Computed values

- H interstitial at Si3N4/polar Al0.25Ga0.75N interfaces, Si3N4 on N-face Al0.25Ga0.75N(000-1), interface 2, 2.0 Å deep in the Al0.25Ga0.75N, 1 N neighbours for q = +1, 3 Al for q = -1: HISS (remark: one site in one model; one charge is only metastable; the same calculation in HSE06 missed its lab check) trap energy ET − EV for the +1/0 transition, with respect to the Al0.25Ga0.75N valence band 5.09 eV
- Al_Si defect near the interface of SiO2 with the polar faces of Al0.25Ga0.75N, depth 1.9 Å in a-SiO2 from interface 2 with the N face (000-1) of Al0.25Ga0.75N, site with 1 N and 3 O neighbours: HISS (remark: one site in one model; includes a wider rearrangement of the stack; involves a charge at which the stack's own anions bond to each other; the same calculation in HSE06 missed its lab check) trap energy ET − EV for the +1/0 transition, with respect to the Al0.25Ga0.75N valence band 1.22 eV
- V_N–F complex near the Al2O3/Al0.25Ga0.75N(0001) interface, interface 1 (Al2O3 on Ga-polar Al0.25Ga0.75N(0001)), 4.0 Å into the Al0.25Ga0.75N: r2SCAN meta-GGA (remark: one site in one model; the same calculation in HSE06 missed its lab check) trap energy ET − EV for the +2/0 transition, with respect to the Al0.25Ga0.75N valence band 1.91 eV